indium zinc oxide (amorphous, 5 In per 1 Zn), In atom (bonded to 5 O; to 6 O without the defect; 2.44 Å from the defect) at an O vacancy holding one H (charge +1; as H on metal; the missing O was bonded to 3 In; nearest metals In at 2.1 Å, In at 2.3 Å, In at 2.4 Å, Zn at 3.1 Å and In at 3.8 Å) / r²SCAN (remark: not checked against measurements; a learned potential made the glass; without the cell's charged background, about 0.2 eV higher per unit of positive charge; with the core hole its sign may differ) / In 1s binding energy shift without final-state effects, relative to the In average in the defect-free film: 0.37 eV / change in the atom's initial-state In 1s binding energy on introducing the defect: 0.36 eV
amorphous In-Ga-Zn oxide (In:Ga:Zn = 10:1:1), In atom (bonded to 4 O; to 5 O without the defect; 2.14 Å from the defect) at an O vacancy with one H 2.7 Å away (charge -1; as H on metal; the missing O was bonded to 3 In; the metals nearest to the vacant site are Ga at 1.6 Å, In at 2.1 Å, In at 2.1 Å, In at 2.2 Å and In at 3.9 Å) / r²SCAN (remark: not checked against measurements; a learned potential made the glass; it may ionize in a larger cell; metals trap two of the electrons, and in HSE06 such forms are almost never as stable as charge +1; without the cell's charged background, about 0.2 eV higher per unit of positive charge; with the core hole its sign may differ) / In 1s binding energy shift without final-state effects, relative to the In average in the defect-free film: 0.74 eV / change in the atom's initial-state In 1s binding energy on introducing the defect: 0.36 eV
a-In–Ga–Zn–O with cation ratio In:Ga:Zn = 3:2:1, In atom (bonded to 6 O; 2.53 Å from the defect) at interstitial H (charge -1; as a hydroxyl; nearest metals Ga at 2.4 Å, In at 2.5 Å, In at 2.8 Å, In at 3.0 Å and In at 3.6 Å) / r²SCAN (remark: not checked against measurements; a learned potential made the glass; it may ionize in a larger cell; metals trap two of the electrons, and in HSE06 such forms are almost never as stable as charge +1; without the cell's charged background, about 0.2 eV higher per unit of positive charge; with the core hole its sign may differ) / In 1s binding energy shift without final-state effects, relative to the In average in the defect-free film: 0.23 eV / change in the atom's initial-state In 1s binding energy on introducing the defect: 0.20 eV
amorphous In-Ga oxide (In:Ga = 2:1), In atom (bonded to 6 O; 3.55 Å from the defect) at interstitial H (charge -1; as H on metal; nearest metals Ga at 1.6 Å, In at 2.3 Å, In at 2.9 Å, In at 3.5 Å and In at 3.6 Å) / r²SCAN (remark: not checked against measurements; a learned potential made the glass; usually not the lowest form at this charge; includes a lasting rearrangement of the glass; without the cell's charged background, about 0.2 eV higher per unit of positive charge; with the core hole its sign may differ) / In 1s binding energy shift without final-state effects, relative to the In average in the defect-free film: 0.12 eV / change in the atom's initial-state In 1s binding energy on introducing the defect: 0.08 eV